Simulation summary

According to PBE+D3, an atomically thin sheet of alpha-SnO (P4/nmm, no. 129) (1-layer slab) has an ionization potential of 5.4 eV. In experiments on SnO (P4/nmm), the ionisation energy is 4.65 eV (film, p-type, measured in air, photoelectron spectroscopy in air).
At the r2SCAN level, Sb substituting for Mo (site 2 of 2) in MoAs (P63/mmc, no. 194) (sublattice concentration 1/16) shows a lattice constant a of 3.393 Å, a lattice constant c of 13.36 Å, a mean distance from the doped site to its 6 nearest neighbours of 2.722 Å and a change in volume per atom of 2.973 %.
According to PBEsol, the neutral C interstitial in HfTiSi4 (F222, no. 22) (supercell of 36 atoms) has a largest shift of a host atom of 0.282 Å.
At the SevenNet-l3i5 (machine-learned potential) level, a (110) slab of L21 NbRu2Al (6.4 Å thick film) shows a surface energy of 2.3 J/m².
At the PBE0@PBE level, a (0001) slab of alpha-quartz BeF2 (P3121, no. 152) (7.0 Å thick film) shows a computed smallest direct gap of 10.25 eV.
According to HSE06@PBE, a (010) slab of cotunnite-type CaH2 (7.1 Å thick film) has a computed smallest direct gap of 4.323 eV.
At the r2SCAN level, an atomically thin sheet of Ta3CrTe4Se4 (remark: not the ground state) shows a work function of 4.9 eV.
At the EAM (force field) level, a (100) slab of WPt3 (I4/mmm, no. 139) (9.8 Å thick film) shows a surface energy of 2.2 J/m².
According to PBEsol, Mg3ZnSi4N8 (R-3m, no. 166) (remark: doubtful: it includes the strain energy of another functional's geometry) has an energy of mixing from ZnSiN2 and MgSiN2 in the R-3m structure of -7.189 meV/atom.
At the PBE level, the (11-20) surface of ScZnAlO4 (R3m) (6.5 Å film) shows a computed band gap of 2.6 eV.
According to PBE, a (111)-oriented film of La3Mg (roughly 12 angstroms thick) has a density of states within about 0.2 eV of the Fermi level of 1.436 states/eV per atom.
At the PBE level, a (010) slab of Al3BP4 (Cm, no. 8) (5.6 Å thick film) shows an electron affinity of 4.8 eV.